Simulation summary

Cl solute at the Σ9(114)[1-10] STGB in fcc Ir, areal solute density 1/1.25 nm⁻² / PBEsol (remark: only its sign in r2SCAN was checked against measurements; the parted cell's thin grains changed as it relaxed) / Rice-Wang change in the work of separation per solute atom (negative if embrittling) (solute left where the cleavage finds it): -2.36 eV
interstitial O at the metastable form of the coincidence interface of Si-terminated NiSi2(111) with N-terminated TiN(111), interfacial solute density of one atom per 0.88 nm², 7:12 surface cells in coincidence at 10.9°, TiN side strained by -2.8% and -2.8% / RPBE (remark: the same calculation in r2SCAN missed its lab check; an idealized interface, with no sites tried inside the TiN; the clean interface may be only metastable; a lower, rearranged form isn't counted; the fracture surfaces are metastable; a lower, rearranged form on a fracture surface isn't counted; the conductor would break within itself first) / Rice-Wang change in the work of separation per solute atom (negative if embrittling) (solute on the TiN fracture surface): 1.39 eV
N at the coherent interface of Rh(111) with Ru(0001), one solute atom per 0.75 nm², matched at 1:1 surface cells, rotated by 0°, Ru strained by -0.6% and -0.6% / PBEsol (remark: the same calculation in r2SCAN missed its lab check; an idealized interface, with no sites tried inside the Ru; the conductor would break within itself first) / Rice-Wang change in the work of separation per solute atom (negative if embrittling) (solute on the Rh fracture surface): -2.11 eV
Cl_Ni substitution at the CSL Σ5 (210)[001] symmetric tilt boundary in CaF2-structured NiSi₂, areal solute density 1/1.30 nm⁻² / r²SCAN (remark: not checked against measurements; a lower, rearranged form isn't counted; the cut leaves faces that lie above the crystal's plain ones) / Rice-Wang change in the work of separation per solute atom (negative if embrittling) (solute left where the cleavage finds it): -2.82 eV / change in the work of separation per area (solute left where the cleavage finds it): -0.35 J/m² / free-surface segregation energy from a substitutional site in bulk NiSi2 (negative if bound) (solute left where the cleavage finds it): -6.40 eV
B replacing Si at the (211) twin in C11b-structured MoSi₂, areal solute density 1/0.85 nm⁻² / RPBE (remark: not checked against measurements) / Rice-Wang change in the work of separation per solute atom (negative if embrittling) (solute at its most stable site on either fracture surface): 0.48 eV
Si at the fcc Rh Σ5 (310)[001] symmetric tilt GB, areal solute density 1/0.91 nm⁻² / PBEsol (remark: only its sign in r2SCAN was checked against measurements) / Rice-Wang change in the work of separation per solute atom (negative if embrittling) (solute left where the cleavage finds it): 0.30 eV
Al_Si substitutional defect at the coincidence-site interface of tetragonal-phase MoSi₂(110) and Ti-terminated TiN(111), interfacial solute density of one atom per 0.71 nm², 4:9 surface cells in coincidence at 0.1°, TiN side strained by 0.9% and 0.6% / r²SCAN (remark: this method missed its lab check; an idealized interface, with no sites tried inside the TiN; the conductor would break within itself first) / Rice-Wang change in the work of separation per solute atom (negative if embrittling) (solute on the MoSi2 fracture surface): -0.31 eV / change in the work of separation per area (solute on the MoSi2 fracture surface): -0.07 J/m²
Zn impurity at the bcc-Mo Σ13(510)[001] STGB, areal solute density 1/0.76 nm⁻² / r²SCAN (remark: only its sign was checked against measurements) / Rice-Wang change in the work of separation per solute atom (negative if embrittling) (solute at its most stable site on either fracture surface): -1.25 eV / change in the work of separation per area (solute at its most stable site on either fracture surface): -0.26 J/m²